Crystal & Space group & Theory & DOS within ~0.4 eV of E$_{F}$ [states/eV per atom] \\
\hline
WSi2 & Fddd & GGA-PBEsol & 0.325 \\